First-principles data

At the r2SCAN meta-GGA level, SrZr2Ga2O (space group Pmmn) shows a density ρ of 6.26 g/cc, a ΔE vs. competing phases of 79 meV/atom, a cohesive energy (E_coh) of 5.01 eV per atom and a Fermi-level density of states of 0.49 per eV per atom. According to r2SCAN meta-GGA, MgBeO2 (space group I-42d) has a density ρ of 3.00 g/cc, a ΔE vs. competing phases of 150 meV/atom and a cohesive energy (E_coh) of 5.62 eV per atom. At the r2SCAN meta-GGA level, La2Nb2C3 (space group P21/m) shows a density ρ of 6.37 g/cc, a cohesive energy (E_coh) of 6.62 eV per atom and a Fermi-level density of states of 0.506 per eV per atom. At the r2SCAN meta-GGA level, MgPt4P (space group P4/mmm) shows a density ρ of 13.91 g/cc, a ΔE vs. competing phases of 160 meV/atom, a cohesive energy (E_coh) of 5.16 eV per atom and a Fermi-level density of states of 0.74 per eV per atom. At the r2SCAN+rVV10 level, Cs3Mo5RuSb3Se3 (space group Amm2) shows a density ρ of 5.33 g/cc, a ΔE vs. competing phases of 109 meV/atom and a cohesive energy (E_coh) of 4.22 eV per atom. According to r2SCAN meta-GGA, MgAl2SiN4 (space group Pmn21) has a density ρ of 3.21 g/cc, a ΔE vs. competing phases of 4 meV/atom and a cohesive energy (E_coh) of 5.59 eV per atom. According to r2SCAN meta-GGA, HgIr2Se4 (space group P21/m) has a density ρ of 8.53 g/cc, a ΔE vs. competing phases of 87 meV/atom and a cohesive energy (E_coh) of 3.83 eV per atom. According to r2SCAN meta-GGA, MgZn3O4 (space group Cm) has a density ρ of 4.99 g/cc, a ΔE vs. competing phases of 25 meV/atom and a cohesive energy (E_coh) of 4.11 eV per atom. According to r2SCAN meta-GGA, BiFeF4 (space group P4/nnc) has a density ρ of 5.36 g/cc, a ΔE vs. competing phases of 191 meV/atom and a cohesive energy (E_coh) of 3.90 eV per atom. According to r2SCAN meta-GGA, Pb2YSbO6 (space group P21/c) has a density ρ of 8.25 g/cc, a ΔE vs. competing phases of 12 meV/atom and a cohesive energy (E_coh) of 4.98 eV per atom. At the r2SCAN+rVV10 level, Na6Bi2O (space group R-3) shows a density ρ of 4.35 g/cc, a ΔE vs. competing phases of 113 meV/atom, a cohesive energy (E_coh) of 2.30 eV per atom and a Fermi-level density of states of 0.05 per eV per atom. According to r2SCAN+rVV10, KSbO2 (space group C2/c) has a density ρ of 4.43 g/cc, a ΔE vs. competing phases of -36 meV/atom and a cohesive energy (E_coh) of 4.03 eV per atom. According to r2SCAN meta-GGA, Ti3CuC2 (space group P63/mmc) (spin polarisation off) has a density ρ of 5.32 g/cc and a cohesive energy (E_coh) of 6.19 eV per atom. According to r2SCAN+rVV10, Ni12Sb3As2 (space group P2/m) has a density ρ of 9.26 g/cc, a ΔE vs. competing phases of 28 meV/atom, a cohesive energy (E_coh) of 4.48 eV per atom and a Fermi-level density of states of 0.58 per eV per atom. At the r2SCAN meta-GGA level, AcPbGe (space group Cmcm) shows a density ρ of 9.03 g/cc, a ΔE vs. competing phases of 42 meV/atom, a cohesive energy (E_coh) of 4.05 eV per atom and a Fermi-level density of states of 0.43 per eV per atom. According to r2SCAN meta-GGA, MgBeS2 (space group Pna21) has a density ρ of 2.22 g/cc, a ΔE vs. competing phases of 55 meV/atom and a cohesive energy (E_coh) of 4.25 eV per atom.